DFT results

When Sr3CuFe2O6 (P4/mmm, #123) is calculated with DFT-PBEsol, the formation energy is -1.9 eV/atom.

As measured, Cu2In (P63/mmc) has a formation enthalpy of -24 kJ/mol, or -0.0829 eV/atom (η). We ran DFT-r2SCAN on eta-Cu2In and found that its formation energy is 0.1 eV/atom.

We ran MACE-MPA-0 (machine-learned potential) on Ta3NbN4O4 (Cm, #8) and found that its formation energy is -2.0 eV/atom.

When Zr3GeO8 (Pmm2) is calculated with DFT-PBEsol, the formation energy is -3.0 eV/atom.

We ran DFT-PBEsol on HfVSi2 (Pmmm, #47) and found that its formation energy is -0.4 eV/atom.

When Ge3HfO8 (C2/m, #12) is calculated with DFT-PBEsol (remark: doubtful: it includes the strain energy of another functional's geometry), the formation energy is -2.1 eV/atom.

We ran DFT-PBEsol on BaPbSn2O6 (P4/mmm, #123) and found that its formation energy is -1.9 eV/atom.

When ZrTaCSi (R3m) is calculated with DFT (LDA) (remark: doubtful: it includes the strain energy of another functional's geometry), the formation energy is -0.6 eV/atom.

When TiWCu2 (Pmm2, #25) is calculated with SCAN (remark: doubtful: it includes the strain energy of another functional's geometry), the formation energy is 0.3 eV/atom.

We ran DFT-r2SCAN on Zn2SSe (I-42m, #121) (remark: doubtful: it includes the strain energy of another functional's geometry) and found that its formation energy is -0.9 eV/atom.

We ran SCAN on Zr2TiVSi4 (Pmmm, #47) (remark: doubtful: it includes the strain energy of another functional's geometry) and found that its formation energy is -0.4 eV/atom.

Experiment gives Fe3Si (Fm-3m) a formation enthalpy of -93.8 kJ/mol (298 K). When D03 Fe3Si is calculated with DFT-PBE (remark: doubtful: it includes the strain energy of another functional's geometry), the formation energy is -0.3 eV/atom.

We ran PET-OMat-S (machine-learned potential) on PbGeAs2 (R3m) (remark: doubtful: it includes the strain energy of another functional's geometry) and found that its formation energy is 0.1 eV/atom.

When Be5ZnO6 (Cm, #8) is calculated with DFT-r2SCAN (remark: doubtful: it includes the strain energy of another functional's geometry), the formation energy is -2.7 eV/atom.

When Li2H2OTe (Pm, #6) is calculated with PBE+D3(BJ), the formation energy is -1.0 eV/atom.

When Ca2RuSnO6 (P4/mmm) is calculated with DFT-PBE, the formation energy is -1.9 eV/atom.

We ran MS2 on HfTa2NbC4 (Pmm2, #25) (remark: doubtful: it includes the strain energy of another functional's geometry) and found that its formation energy is -0.7 eV/atom.

We ran MACE-MPA-0 (machine-learned potential) on Zr3TiO8 (Pmm2) and found that its formation energy is -3.4 eV/atom.

We ran MACE-MPA-0 (machine-learned potential) on Pb5Hf4ZrO15 (Cmm2, #35) and found that its formation energy is -2.7 eV/atom.

We ran PET-OMat-S (machine-learned potential) on ZnMnSSe (R3m, #160) and found that its formation energy is -0.4 eV/atom.

When cubic perovskite CsPbCl3 is calculated with DFT-PBE, the formation energy is -1.6 eV/atom.

When AlScN2 (P3m1, #156) is calculated with DFT-PBEsol, the formation energy is -1.7 eV/atom.

When LiInBr4 (Cmmm, #65) is calculated with DFT-r2SCAN (remark: doubtful: it includes the strain energy of another functional's geometry), the formation energy is -1.3 eV/atom.

We ran DFT-r2SCAN on IrPt2Te6 (C2/m, #12) (remark: doubtful: it includes the strain energy of another functional's geometry) and found that its formation energy is -0.4 eV/atom.

We ran SevenNet-l3i5 (machine-learned potential) on ScBiO3 (R32, #155) and found that its formation energy is -2.3 eV/atom.

When AgTaNbMo3 (Cmm2, #35) is calculated with PET-OMat-S (machine-learned potential), the formation energy is 0.1 eV/atom.

When NaLiHgTe2 (P-4m2) is calculated with DFT-r2SCAN (remark: doubtful: it includes the strain energy of another functional's geometry), the formation energy is -0.7 eV/atom.

We ran revPBE on beta-NaFeO2-type ZnGeN2 and found that its formation energy is 0.0 eV/atom.

We ran DFT-PBEsol on MgPb2S2Se (Imm2, #44) and found that its formation energy is -0.8 eV/atom.

When Cs2VPbI6 (Fm-3m, #225) is calculated with LAK (remark: doubtful: it includes the strain energy of another functional's geometry), the formation energy is -1.3 eV/atom.

When Ca2GaIn (Amm2) is calculated with DFT-PBEsol, the formation energy is -0.5 eV/atom.

When LiAg2Cl6 (P321, #150) is calculated with PBE+D3(BJ) (remark: doubtful: it includes the strain energy of another functional's geometry), the formation energy is -0.7 eV/atom.